Calculations on MgZn4CuO6 (P3m1) with DFT (PBE) yield a magnetization M of 0.04 Bohr magnetons per atom. With DFT (PBE), we obtain for NaCl-type HoAs (+3% biaxial strain parallel to (110), zero out-of-plane strain) (remark: not the ground state) a magnetization M of 1.91 Bohr magnetons per atom. Calculations on Co4Fe2InGe (P4/nmm) with DFT (PBE) yield a magnetization M of 1.36 Bohr magnetons per atom. Calculations on MnFe<sub>6</sub>Pt (P4/mmm) (uniaxial ε_[110] = +1%, ε<sub>⊥</sub> = 0) with DFT (PBEsol) yield a magnetization M of 2.18 Bohr magnetons per atom. With DFT (r2SCAN), we obtain for Fe<sub>3</sub>Co<sub>2</sub>Pt (Cmmm) a magnetization M of 2.20 Bohr magnetons per atom. With hybrid DFT (HSE06), we obtain for Cu<sub>2</sub>FeSnSe<sub>4</sub> (I-42m) a magnetization M of 0.00 Bohr magnetons per atom. Calculations on Ni<sub>20</sub>Zn<sub>3</sub>B<sub>6</sub> (Fm-3m) with DFT (PBE) yield a magnetization M of 0.00 Bohr magnetons per atom. Calculations on MnCuZnAl (P4mm) (under 8 GPa pressure) with WC yield a magnetization M of 0.56 Bohr magnetons per atom.